{"formula": "monoclinic ordered K1.5Na0.5RuO4", "sg": "C2/c, monoclinic", "xc": "r2SCAN", "1/α at 30.4 nm (TDDFT) [nm]": 21.0, "1/α at 58.4 nm (TDDFT) [nm]": 12.0, "TDDFT reflectance at 30.4 nm [%]": 0.87, "TDDFT reflectance at 58.4 nm [%]": 3.54}
{"formula": "chalcopyrite BeSnAs2", "xc": "HSE06+D3", "magnetic moment [μB/atom]": 0.00}
{"formula": "orthorhombic V2MoO8", "sg": "Cmm2, orthorhombic", "xc": "HSE06", "calculated bandgap energy [eV]": 2.12}
{"formula": "(010)-oriented orthorhombic LiAlSe2 surface", "sg": "Pna2_1, orthorhombic", "xc": "r2SCAN", "surface energy γ [J/m²]": 0.50}
{"formula": "orthorhombic Cd3Ti2O7", "sg": "Cmc2_1, orthorhombic", "xc": "HSE06", "mean atomic volume [Å3/atom]": 11.6}
{"formula": "triclinic Al(SO4)F", "sg": "P-1, triclinic", "xc": "the Bethe-Salpeter equation (on r2SCAN's bands)", "S1 exciton binding energy (BSE) [eV]": 1.499, "E(S1) − E(T1) [meV]": 586.9, "energy of the first non-dark singlet exciton relative to the lowest singlet [meV]": 129, "first bright exciton energy above S1 [meV]": 1134}
{"formula": "(113)-oriented tetragonal TiNi6Ga surface", "sg": "P4/mmm, tetragonal", "case": "ISPIN = 1", "xc": "PBEsol", "surface energy γ [J/m²]": 2.52}
{"formula": "orthorhombic RbCaZrF7", "sg": "Cmcm, orthorhombic", "xc": "r2SCAN", "formation energy per atom [eV per atom]": -3.96}
{"formula": "CdIn4P4Se", "sg": "I-4", "xc": "r2SCAN+rVV10", "compression modulus [GPa]": 65}
{"formula": "α-Fe2O3", "sg": "R-3c, rhombohedral", "xc": "r2SCAN+U", "magnetic moment [μB/atom]": 0.00, "experimental value": "saturation moment per atom 0.002 μB (α (hematite), in a saturating field, along perpendicular to [111], weak ferromagnetic moment of canted antiferromagnet)"}
{"formula": "Sc3GeN2", "sg": "P63/mmc", "xc": "HSE06", "calculated bandgap energy [eV]": 0.00}
{"formula": "monoclinic Cu2CdSnTe2Se2", "sg": "C2, monoclinic", "xc": "r2SCAN+rVV10", "mass density [g/cm3]": 5.96, "decomposition energy (negative if stable) [meV atom⁻¹]": 24, "cohesive energy per atom [eV per atom]": 3.26}
{"formula": "SrCa5O6", "sg": "C2/m", "xc": "HSE06", "calculated bandgap energy [eV]": 5.19}
{"formula": "full-Heusler Co2FeSi", "xc": "r2SCAN, with independent particles", "film extinction coefficient at 365 nm": 2.71, "Re(ñ) of the film at 365 nm": 2.59}
{"formula": "BaCaMgP2", "sg": "P3m1", "xc": "HSE06", "magnetic moment [μB/atom]": 0.00}
{"formula": "orthorhombic SrCu(PO4)F", "sg": "P2_12_12_1, orthorhombic", "xc": "Boltzmann equation in r2SCAN+U", "remark": "without scattering by spins", "κ_lat anisotropy (most conductive over least conductive direction) at room temperature calculated with r2SCAN+U": 1.44, "smallest principal value of the r2SCAN+U lattice thermal conductivity tensor at room temperature [W/(m K)]": 0.97, "directionally averaged κL at room temperature (BTE, r2SCAN+U) [W/(m K)]": 1.18}
{"formula": "tetragonal Fe3Ni2", "sg": "I4/mmm, tetragonal", "xc": "r2SCAN", "formation energy per atom [eV per atom]": -0.07}
{"formula": "trigonal Sc3PtCu2", "sg": "P-3m1, trigonal", "case": "spin-orbit: if heavy", "xc": "the Boltzmann equation for a metal (r2SCAN, scaled by Ziman's formula, with PBEsol's spin-orbit correction)", "Ziman resistivity ρe-ph at T = 77 K (r²SCAN plus SOC correction, if any) [uOhm cm]": 5.48}
{"formula": "orthorhombic Al5As3Se3", "sg": "Pmm2, orthorhombic", "xc": "Boltzmann equation in the hybrid HSE06", "κC/(κP + κC) at room temperature (phonon BTE, HSE06) [%]": 0.94, "lattice thermal conductivity anisotropy κ_max/κ_min at room temperature (HSE06)": 2.56, "κL along the lowest-κL direction (HSE06, 300 K) [W/(m K)]": 9.06, "average frequency-normalised phonon broadening at room temperature at the HSE06 level [%]": 0.5, "direction-averaged lattice thermal conductivity κ_lat at room temperature from the HSE06 phonon BTE [W/(m K)]": 15.24}
{"formula": "hexagonal BaAgP", "sg": "P6_3/mmc, hexagonal", "xc": "PBEsol, with HSE06's band energies", "relative contribution of acoustic phonons to the resistivity for conduction electrons, to the nearest 5 per cent [%]": 10, "electron momentum scattering time [fs]": 28, "μe (best axis, full e–ph matrix elements) [cm²/Vs]": 120, "thermopower magnitude at an electron density of 10¹⁸ cm⁻³ from the same model [μV/K]": 470, "HSE06 electron DOS effective mass [mₑ]": 1.08, "basal-plane electron mobility (tetragonal, trigonal or hexagonal crystal) [cm²/Vs]": 120}
{"formula": "tetragonal Sc2NiIn8", "sg": "P4/mmm, tetragonal", "xc": "r2SCAN, at 300 K with vibrations", "phonon-corrected volume V at room temperature from the r2SCAN meta-GGA [Å3/atom]": 22.06}
{"formula": "(221)-oriented orthorhombic Hf2NbIn surface", "sg": "Cmcm, orthorhombic", "xc": "r2SCAN+rVV10", "WF [eV]": 4.36}
{"formula": "HgIn2Se4", "sg": "I-4", "case": "(100) surface", "xc": "r2SCAN+rVV10", "surface energy γ [J/m²]": 0.53}
{"formula": "rhombohedral YZr3Al8", "sg": "R3m, rhombohedral", "xc": "r2SCAN", "mass density [g/cm3]": 4.40, "decomposition energy (negative if stable) [meV atom⁻¹]": 22, "cohesive energy per atom [eV per atom]": 4.74, "DOS at EF [per eV per atom]": 0.40}
{"formula": "rhombohedral Mg2Pd4AlSn", "sg": "R-3m, rhombohedral", "xc": "r2SCAN", "mean atomic volume [Å3/atom]": 15.8}
{"formula": "(410)-oriented orthorhombic BaY2O4 surface", "sg": "Pnma, orthorhombic", "xc": "r2SCAN", "surface energy γ [J/m²]": 1.21}
{"formula": "ordered inverse spinel Zn2SnO4", "sg": "P4_122, tetragonal", "case": "temperature: 600, carriers: holes, doping: 19", "xc": "phonons at Γ and the response to a field (r2SCAN+rVV10)", "AMSET input static dielectric constant ε0": 10.7, "effective polar optical phonon energy [meV]": 66}
{"formula": "tetragonal ZrIn", "sg": "P4/mmm, tetragonal", "xc": "r2SCAN", "mass density [g/cm3]": 7.79, "decomposition energy (negative if stable) [meV atom⁻¹]": -34, "cohesive energy per atom [eV per atom]": 4.47, "DOS at EF [per eV per atom]": 0.58}
{"formula": "rhombohedral ZnGaPS", "sg": "R3m, rhombohedral", "xc": "AMSET without the carriers' screening of phonons (r2SCAN's bands fitted to HSE06's, with spin-orbit coupling)", "electron mobility at 900 K (AMSET) [cm²/Vs]": 33, "peak n-type thermoelectric power factor S²σ at 900 K from AMSET [μW/(cm K²)]": 40.5, "AMSET-predicted Seebeck coefficient α at 900 K for 10¹⁹ cm⁻³ electron doping [μV/K]": -443, "peak n-type ZT at 900 K with an assumed lattice thermal conductivity": 1.32, "electron mobility μe at 900 K along the second-highest-mobility axis (AMSET) [cm²/Vs]": 29, "polar optical phonon scattering rate of electrons in the pure crystal at 900 K [per ps]": 114.2}
{"formula": "orthorhombic Sr3TaSb3O", "sg": "Pnma, orthorhombic", "case": "temperature: 600, carriers: holes, doping: 19", "xc": "r2SCAN", "p-type power factor anisotropy at 600 K (AMSET, best-axis peak over worst-axis value at the same doping)": 16.7, "ZT_max (p-type, T = 600 K, κph assumed)": 0.16, "hole deformation potential [eV]": 1.8, "electronic dielectric constant supplied to AMSET": 8.0}
{"formula": "rhombohedral TbBiO3", "sg": "R3c, rhombohedral", "xc": "HSE06", "mean atomic volume [Å3/atom]": 16.6}
{"formula": "ScSbSe3", "sg": "P21/m", "xc": "r2SCAN+D4", "largest principal value of the lattice thermal conductivity tensor at room temperature from r²SCAN with van der Waals interactions [W/(m K)]": 6.3}